crystal  symmetry  method  average volume per atom [Å^3/atom]
In2STe2  #44  TPSS  34.7